First-principles data

Crystal  Case  Functional  Remark  Result
decomposition H<sub>2</sub>O* → OH* + H* over Si-terminated IrSi(011), indexed with b < a < c  -  harmonic transition-state theory on RPBE//rev-vdW-DF2  -  log10 of the forward rate constant in s⁻¹ at 200 °C 10.8; log10 of the forward rate constant in s⁻¹ at 300 °C 11.1; log10 of the forward rate constant in s⁻¹ at 400 °C 11.3; log10 of the reverse reaction rate per site in s⁻¹ at unit coverages and 300 °C 2.7; log10 γ at 300 °C, γ = reaction probability per gas-surface collision -2.1
wurtzite Al0.75Sc0.25N with B on 8.33% of the cation sites  (0001) film at +3% biaxial strain, one quasi-random Al32Sc12B4N48 cell, lowest unconstrained path found for polarization reversal in 48 formula units  HSE06 on r²SCAN+rVV10 geometries  not checked against measurements  ferroelectric switching barrier 44.5 meV per formula unit